Relaxed structures from a DFT study of atomic H adsorbed on Ru/Si-terminated CsCl-type RuSi(110) precovered with 16.5 Ru per nm²

They can include metastable forms and reference structures, such as a clean host or a free molecule. Learned potentials proposed many of the starting structures, and made any amorphous part.

A slab (HRu48Si32), relaxed in rev-vdW-DF2 with the first 32 atoms held:
81
Lattice="10.1525 0 0 -3.3842 9.5719 0 0 0 22.5" pbc="T T F"
Ru 0.846 1.196 6
Si 3.384 1.196 6
Ru 5.922 1.196 6
Si 8.46 1.196 6
Si 0 3.59 6
Ru 2.538 3.59 6
Si 5.076 3.59 6
Ru 7.614 3.59 6
Ru -0.846 5.982 6
Si 1.692 5.982 6
Ru 4.23 5.982 6
Si 6.768 5.982 6
Si -1.692 8.375 6
Ru 0.846 8.375 6
Si 3.384 8.375 6
Ru 5.922 8.375 6
Si 0 0 8.072
Ru 2.538 0 8.072
Si 5.076 0 8.072
Ru 7.614 0 8.072
Ru -0.846 2.393 8.072
Si 1.692 2.393 8.072
Ru 4.23 2.393 8.072
Si 6.768 2.393 8.072
Si -1.692 4.786 8.072
Ru 0.846 4.786 8.072
Si 3.384 4.786 8.072
Ru 5.922 4.786 8.072
Ru -2.538 7.179 8.072
Si 0 7.179 8.072
Ru 2.538 7.179 8.072
Si 5.076 7.179 8.072
Ru 0.808 1.222 10.123
Si 3.379 1.191 10.14
Ru 5.886 1.221 10.122
Si 8.454 1.189 10.134
Si 0.004 3.597 10.133
Ru 2.575 3.563 10.123
Si 5.081 3.595 10.139
Ru 7.652 3.562 10.121
Ru -0.882 6.009 10.123
Si 1.689 5.975 10.139
Ru 4.192 6.009 10.122
Si 6.764 5.977 10.139
Ru 0.885 8.347 10.126
Ru 5.96 8.349 10.122
Si -1.687 8.383 10.14
Si 3.39 8.379 10.138
Ru 2.538 0 12.095
Ru 0.847 4.788 12.092
Ru 5.921 4.786 12.086
Ru 4.227 9.568 12.092
Si 1.693 2.396 12.233
Si 6.77 2.394 12.236
Si 3.392 4.788 12.245
Si 8.46 4.784 12.236
Si 0 7.181 12.236
Si 5.076 7.169 12.245
Si 1.688 9.571 12.235
Si 6.764 9.57 12.234
Ru 4.229 2.393 12.265
Ru 9.304 2.393 12.259
Ru 2.545 7.173 12.267
Ru 7.612 7.179 12.265
Ru 0.981 1.101 14.143
Ru 6.056 1.1 14.14
Ru 2.394 3.682 14.143
Ru -0.711 5.888 14.141
Ru 0.707 8.473 14.147
Ru 5.787 8.48 14.144
Ru 7.45 3.705 14.151
Ru 4.408 5.857 14.161
Ru 1.791 6.134 14.537
Ru 3.274 8.231 14.537
Ru 3.498 1.365 14.56
Ru 8.578 1.383 14.551
Ru -0.137 3.416 14.551
Ru 4.939 3.395 14.579
Ru 6.904 6.177 14.579
Ru -1.814 8.212 14.56
H 3.208 6.705 15.572

A slab (HRu48Si32), relaxed in rev-vdW-DF2 with the first 32 atoms held:
81
Lattice="10.1525 0 0 -3.3842 9.5719 0 0 0 22.5" pbc="T T F"
Ru 0.846 1.196 6
Si 3.384 1.196 6
Ru 5.922 1.196 6
Si 8.46 1.196 6
Si 0 3.59 6
Ru 2.538 3.59 6
Si 5.076 3.59 6
Ru 7.614 3.59 6
Ru -0.846 5.982 6
Si 1.692 5.982 6
Ru 4.23 5.982 6
Si 6.768 5.982 6
Si -1.692 8.375 6
Ru 0.846 8.375 6
Si 3.384 8.375 6
Ru 5.922 8.375 6
Si 0 0 8.072
Ru 2.538 0 8.072
Si 5.076 0 8.072
Ru 7.614 0 8.072
Ru -0.846 2.393 8.072
Si 1.692 2.393 8.072
Ru 4.23 2.393 8.072
Si 6.768 2.393 8.072
Si -1.692 4.786 8.072
Ru 0.846 4.786 8.072
Si 3.384 4.786 8.072
Ru 5.922 4.786 8.072
Ru -2.538 7.179 8.072
Si 0 7.179 8.072
Ru 2.538 7.179 8.072
Si 5.076 7.179 8.072
Ru 0.805 1.225 10.126
Si 3.38 1.19 10.14
Ru 5.885 1.224 10.123
Si 8.457 1.192 10.144
Si 0.003 3.594 10.144
Ru 2.574 3.563 10.123
Si 5.079 3.596 10.14
Ru 7.655 3.561 10.127
Ru -0.884 6.008 10.123
Si 1.686 5.975 10.133
Ru 4.191 6.01 10.124
Si 6.763 5.977 10.14
Ru 0.884 8.348 10.123
Si -1.688 8.381 10.14
Si 3.389 8.384 10.133
Ru 5.959 8.35 10.123
Ru 2.538 0 12.088
Ru 7.613 0 12.092
Ru 0.846 4.787 12.092
Ru 5.921 4.787 12.089
Si 0.002 0 12.235
Si 5.075 0 12.234
Si 1.693 2.391 12.235
Si 6.766 2.395 12.234
Si 3.383 4.786 12.234
Si 8.458 4.787 12.234
Si -0.001 7.18 12.234
Si 5.076 7.18 12.234
Ru -0.845 2.392 12.291
Ru 4.229 2.393 12.269
Ru -2.539 7.179 12.269
Ru 2.537 7.179 12.263
Ru 1.006 1.083 14.14
Ru 6.059 1.098 14.141
Ru 2.397 3.691 14.141
Ru 7.46 3.698 14.139
Ru -0.707 5.886 14.141
Ru 4.378 5.878 14.144
Ru 0.692 8.484 14.145
Ru 5.78 8.474 14.141
Ru 8.562 1.342 14.565
Ru 3.512 1.378 14.577
Ru -0.104 3.446 14.565
Ru 4.948 3.413 14.574
Ru 1.818 6.165 14.557
Ru 6.891 6.161 14.574
Ru -1.821 8.194 14.578
Ru 3.254 8.195 14.557
H -0.741 2.318 15.806

A slab (HRu48Si32), relaxed in rev-vdW-DF2 with the first 32 atoms held:
81
Lattice="10.1525 0 0 -3.3842 9.5719 0 0 0 22.5" pbc="T T F"
Ru 0.846 1.196 6
Si 3.384 1.196 6
Ru 5.922 1.196 6
Si 8.46 1.196 6
Si 0 3.59 6
Ru 2.538 3.59 6
Si 5.076 3.59 6
Ru 7.614 3.59 6
Ru -0.846 5.982 6
Si 1.692 5.982 6
Ru 4.23 5.982 6
Si 6.768 5.982 6
Si -1.692 8.375 6
Ru 0.846 8.375 6
Si 3.384 8.375 6
Ru 5.922 8.375 6
Si 0 0 8.072
Ru 2.538 0 8.072
Si 5.076 0 8.072
Ru 7.614 0 8.072
Ru -0.846 2.393 8.072
Si 1.692 2.393 8.072
Ru 4.23 2.393 8.072
Si 6.768 2.393 8.072
Si -1.692 4.786 8.072
Ru 0.846 4.786 8.072
Si 3.384 4.786 8.072
Ru 5.922 4.786 8.072
Ru -2.538 7.179 8.072
Si 0 7.179 8.072
Ru 2.538 7.179 8.072
Si 5.076 7.179 8.072
Ru 0.884 1.172 10.123
Si 3.39 1.203 10.141
Ru 5.961 1.169 10.124
Si 8.468 1.202 10.139
Si -0.006 3.585 10.137
Ru 2.501 3.616 10.125
Si 5.072 3.582 10.141
Ru 7.577 3.615 10.121
Ru -0.809 5.957 10.124
Si 1.694 5.99 10.137
Ru 4.266 5.955 10.124
Si 6.772 5.987 10.139
Si -1.695 8.371 10.139
Ru 0.81 8.402 10.122
Si 3.382 8.367 10.139
Ru 5.885 8.402 10.125
Ru -0.845 2.397 12.086
Ru 4.232 2.392 12.096
Ru -2.54 7.181 12.082
Ru 2.535 7.177 12.087
Si 10.149 0.003 12.248
Si 1.694 2.382 12.223
Si 6.769 2.4 12.223
Si -1.688 4.786 12.247
Si 3.395 4.787 12.223
Si 0.001 7.175 12.247
Si 5.072 7.18 12.247
Si 1.685 9.569 12.223
Ru 7.611 0.002 12.27
Ru 0.845 4.787 12.269
Ru 5.929 4.791 12.266
Ru -0.848 9.565 12.265
Ru 0.702 1.328 14.149
Ru 5.837 1.257 14.126
Ru 2.637 3.519 14.12
Ru 7.741 3.477 14.143
Ru 4.058 6.074 14.149
Ru 0.993 8.294 14.143
Ru -1.025 6.109 14.159
Ru 6.101 8.248 14.161
Ru 3.241 1.032 14.584
Ru 8.364 1.003 14.566
Ru 0.1 3.789 14.564
Ru 5.184 3.779 14.583
Ru 1.538 5.824 14.563
Ru 6.626 5.797 14.572
Ru 3.534 8.531 14.566
Ru -1.566 8.571 14.571
H 4.705 2.056 15.36

A slab (HRu48Si32), relaxed in rev-vdW-DF2 with the first 32 atoms held:
81
Lattice="10.1525 0 0 -3.3842 9.5719 0 0 0 22.5" pbc="T T F"
Ru 0.846 1.196 6
Si 3.384 1.196 6
Ru 5.922 1.196 6
Si 8.46 1.196 6
Si 0 3.59 6
Ru 2.538 3.59 6
Si 5.076 3.59 6
Ru 7.614 3.59 6
Ru -0.846 5.982 6
Si 1.692 5.982 6
Ru 4.23 5.982 6
Si 6.768 5.982 6
Si -1.692 8.375 6
Ru 0.846 8.375 6
Si 3.384 8.375 6
Ru 5.922 8.375 6
Si 0 0 8.072
Ru 2.538 0 8.072
Si 5.076 0 8.072
Ru 7.614 0 8.072
Ru -0.846 2.393 8.072
Si 1.692 2.393 8.072
Ru 4.23 2.393 8.072
Si 6.768 2.393 8.072
Si -1.692 4.786 8.072
Ru 0.846 4.786 8.072
Si 3.384 4.786 8.072
Ru 5.922 4.786 8.072
Ru -2.538 7.179 8.072
Si 0 7.179 8.072
Ru 2.538 7.179 8.072
Si 5.076 7.179 8.072
Ru 0.81 1.223 10.122
Si 3.379 1.19 10.133
Ru 5.885 1.223 10.123
Si 8.458 1.19 10.139
Si 0.006 3.597 10.141
Ru 2.574 3.565 10.123
Si 5.082 3.6 10.139
Ru 7.65 3.563 10.124
Ru -0.881 6.006 10.12
Si 1.686 5.976 10.137
Ru 4.196 6.008 10.124
Si 6.764 5.975 10.137
Ru 0.883 8.35 10.121
Si -1.688 8.381 10.138
Si 3.388 8.384 10.137
Ru 5.959 8.351 10.121
Ru 7.616 0.002 12.09
Ru 0.848 4.796 12.093
Ru 5.921 4.786 12.102
Ru -0.846 9.569 12.085
Si 10.149 0.002 12.24
Si 1.692 2.395 12.241
Si 6.766 2.394 12.229
Si -1.689 4.79 12.244
Si 3.383 4.784 12.233
Ru -2.535 7.174 12.248
Si -0.003 7.173 12.246
Si 5.082 7.186 12.237
Si 1.69 9.57 12.239
Ru -0.84 2.402 12.263
Ru 4.226 2.39 12.259
Ru 2.538 7.186 12.258
Ru 6.062 1.103 14.143
Ru 7.505 3.646 14.147
Ru 4.351 5.901 14.138
Ru 1.011 1.08 14.151
Ru 2.387 3.706 14.153
Ru -0.694 5.857 14.172
Ru 0.681 8.491 14.154
Ru 5.773 8.479 14.154
Ru 4.961 3.438 14.529
Ru 6.856 6.176 14.549
Ru -1.807 8.217 14.53
Ru 3.524 1.404 14.572
Ru 8.597 1.36 14.561
Ru -0.104 3.376 14.582
Ru 1.811 6.179 14.559
Ru 3.247 8.213 14.551
H 8.064 5.222 15.375
